DFT results

Calculations on CHOH on CH2CHCHCH2/Mo(110) at a precoverage of 1.8 CH2CHCHCH2/nm² (cell cross-section 1.12 nm^2) with RPBE//rev-vdW-DF2 (remark: the same calculation in rev-vdW-DF2 missed its lab check on clean surfaces; the layer has a lower arrangement that the search missed) yield a formation energy (against CH4(g), H2O(g) and H2(g)) of 1.77 eV.
With rev-vdW-DF2, we obtain for atomic Al adsorbed on Al/Co-terminated CoAl(110) precovered with 7.7 Al(CH3) per nm² (0.91 nm² cell) (remark: this method missed its lab check on clean surfaces) a formation energy (against Al(s)) of 0.21 eV and a change in adsorption energy from the clean surface (positive if weaker) of 0.78 eV.
With DFT (r2SCAN), we obtain for a Si vacancy near the interface of Si4O5N2 on Si(001) (2.1 Å into the Si from interface 1, at a site bonded to 4 Si, Fermi level at the VBM of Si, against Si) (remark: one site in one model; not checked against measurements) a formation energy (charge +2) of 3.86 eV, a formation energy (charge +1) of 3.65 eV, a formation energy (charge -1) of 4.22 eV and a formation energy (charge -2) of 5.36 eV.
Calculations on Ta(cyclo[CCHCHCHCH]) adsorbed on Si-terminated TaSi2(10-12) precovered with 11.8 Si per nm² (cell cross-section 1.53 nm^2) with r²SCAN+rVV10//rev-vdW-DF2 (remark: the same calculation in rev-vdW-DF2 missed its lab check on clean surfaces) yield a formation energy (against Ta(s), CH4(g) and H2(g)) of 4.39 eV and a change in adsorption energy from the clean surface (positive if weaker) of -0.29 eV.
With r²SCAN+rVV10//rev-vdW-DF2, we obtain for CH3NC(CH3)N on (010)-oriented NiSi with a mixed Ni/Si terminating layer (crystal axes chosen so that b < a < c) (remark: the same calculation in rev-vdW-DF2 missed its lab check) a formation energy (against CH4(g), NH3(g) and H2(g)) of 2.22 eV.
Calculations on adsorbed NH2 on Ru(10-15) bearing 1.2 preadsorbed 2,4-dimethylpentadienyl (dmpd) groups per nm² (1.69 nm² cell, dmpd: 2,4-dimethylpentadienyl) with r²SCAN+rVV10//rev-vdW-DF2 (remark: the same calculation in rev-vdW-DF2 missed its lab check on clean surfaces) yield a formation energy (against NH3(g) and H2(g)) of -1.15 eV.
With DFT (r2SCAN), we obtain for substitutional C on an Hf site near the amorphous HfO2/amorphous SiO2 interface (0.1 Å into the amorphous SiO2 from interface 2, at a site bonded to 7 O, Fermi level at the VBM of amorphous HfO2, against graphite and hcp Hf) (remark: one site in one model; includes a wider rearrangement of the stack; not converged with the cell's size; its depth differs with its charge; not checked against measurements) a formation energy (charge +2) of 7.68 eV.
With r²SCAN+rVV10//rev-vdW-DF2, we obtain for HCO on Cp-precovered Rh(111) (1.3 Cp/nm²) (cell cross-section 1.57 nm^2) (remark: the same calculation in rev-vdW-DF2 missed its lab check on clean surfaces; the slab's lower magnetic state isn't used) a formation energy (against CH4(g), H2O(g) and H2(g)) of 1.20 eV.
Calculations on the H interstitial near the interfaces of a ZrO2/SiO2/Si(001) gate stack (0.7 Å into the amorphous SiO2 from interface 2, the first interface of SiO2 with ZrO2, bonded to 1 O at charge +1, bonded to 1 Zr at charge -1, Fermi level at the VBM of Si, against H2 molecules) with HISS (remark: one site in one model; its depth differs with its charge; not checked against measurements) yield a formation energy (charge -1) of 0.89 eV.
With rev-vdW-DF2, we obtain for adsorbed SiH3SiH2SiH2 on iPr-amd-precovered (1.3 nm⁻²) Co/Si-terminated CoSi(100) (1.56 nm² cell, iPr-amd: N,N'-diisopropylacetamidinate) (remark: this method missed its lab check on clean surfaces) a formation energy (against SiH4(g) and H2(g)) of -2.74 eV.
Calculations on SiH3SiH2 adsorbed on the silicon-terminated (112) face of tetragonal MoSi2 already covered with 16.9 fluorine atoms per square nanometer (cell cross-section 1.24 nm^2) with rev-vdW-DF2 (remark: this method missed its lab check on clean surfaces; the surface itself rearranges; the layer rearranges into a higher form than its reference, and a lower one may exist; the layer has a lower arrangement that the search missed; may include a further rebuilding of the surface) yield a formation energy (against SiH4(g) and H2(g)) of 0.43 eV and a change in adsorption energy from the clean surface (positive if weaker) of 1.34 eV.
Calculations on a near-interface V_O at the 4H-SiC(1-100)/SiO2 interface (1.3 Å into the amorphous SiO2 from interface 1, at a site bonded to 2 Si, Fermi level at the VBM of 4H-SiC, against O2 molecules) with DFT (r2SCAN) (remark: one site in one model; its rebonding leaves an atom further out short of a bond; not converged with the cell's size; not checked against measurements) yield a formation energy (charge +2) of 6.34 eV.
With DFT (r2SCAN), we obtain for V_Ga near the interface of Al2O3 on Ga-terminated GaAs(001) (0.1 Å into the GaAs from interface 1, the upper cation-terminated (001) face of GaAs against Al2O3, at a site bonded to 2 As + 3 O, Fermi level at the VBM of GaAs, against α-Ga) (remark: one site in one model; includes a wider rearrangement of the stack; not checked against measurements) a formation energy (charge -1) of 2.88 eV.
With hybrid DFT (HSE06), we obtain for the N_O defect near the interface of SiO2 with the polar faces of Al0.25Ga0.75N (2.2 Å into the amorphous SiO2 from interface 1, the metal face, (0001), of Al0.25Ga0.75N against SiO2, at a site bonded to 2 Si, Fermi level at the VBM of Al0.25Ga0.75N, against N2 molecules and O2 molecules) (remark: one site in one model; includes a wider rearrangement of the stack; not checked against measurements) a formation energy (charge +2) of 3.11 eV, a formation energy (charge -1) of 6.49 eV and a formation energy (charge -2) of 11.53 eV.
Calculations on Ga on As's site near the interface of HfO2 on GaAs(110) (5.2 Å into the GaAs from interface 1, the upper (110) face of GaAs against HfO2, at a site bonded to 4 Ga, Fermi level at the VBM of GaAs, against α-Ga and grey As) with DFT (r2SCAN) (remark: one site in one model; its depth differs with its charge; not checked against measurements) yield a formation energy (charge +2) of 2.94 eV.
Calculations on an O vacancy near the interface of amorphous HfO2 on amorphous Al2O3 (5.5 Å into the amorphous HfO2 from interface 1, at a site bonded to 3 Hf, Fermi level at the VBM of amorphous HfO2, against O2 molecules) with hybrid DFT (HSE06) (remark: one site in one model; not converged with the cell's size; a lower structure may be missing; not checked against measurements) yield a formation energy (charge +2) of -2.49 eV.